First-principles data

monoclinic C₂₀H₂₂N₂O₁₀S₂Zn in C2/m
functional: r2SCAN+rVV10
mean Bader basin volume (N): 13.0 Å³
mean Bader basin volume (H): 4.7 Å³
mean Bader basin volume (Zn): 9.0 Å³
mean Bader basin volume (C): 10.2 Å³
mean Bader basin volume (O): 17.8 Å³
mean Bader basin volume (S): 5.0 Å³

triclinic C₁₅H₈FNO₂ in P1̄
functional: r2SCAN+rVV10
field gradient Vzz (N): -5.40 ×10²¹ V/m²
field gradient's asymmetry (N): 0.67
quadrupole coupling size (N): 2.67 MHz
highest NQR line (N): 2.45 MHz
field gradient Vzz (F): 27.6 ×10²¹ V/m²
field gradient's asymmetry (F): 0.15

tetragonal ZnTiZrHf in P4mm
functional: r2SCAN
reflectance (450 nm): 45 %
reflectance (550 nm): 55 %
reflectance (633 nm): 63 %
reflectance (650 nm): 65 %

triclinic C₇H₉N₂NaO₆ in P1̄
functional: r2SCAN+rVV10
mean Bader basin volume (Na): 8.6 Å³
mean Bader basin volume (C): 8.6 Å³
mean Bader basin volume (O): 17.4 Å³
mean Bader basin volume (N): 11.0 Å³
mean Bader basin volume (H): 3.4 Å³

Mn5Si3-type pentatitanium trisilicide
functional: r2SCAN
electrons per atom (filled shells, Ti 3d): 3.0
band centre from the Fermi level (filled shells, Ti 3d): -1.67 eV
electrons per atom (filled shells, Si 3p): 3.2
band centre from the Fermi level (filled shells, Si 3p): -3.06 eV

CuSnVS4 in Imma
functional: r2SCAN
formation energy: -0.77 eV/atom

Pb5(AsO4)3Cl in P63/m
functional: r2SCAN
density: 7.25 g/cm³
experiment: density 7.14 g/cm³ (mimetite, 288 K, artificial crystals)

C10H10F2S2 in P-1
functional: r2SCAN+rVV10
bulk over shear modulus: 2.12
longitudinal sound speed: 3.47 km/s
transverse sound speed: 1.87 km/s
mean sound speed: 2.08 km/s
Debye temperature: 288 K
minimum lattice thermal conductivity: 0.86 W/(m K)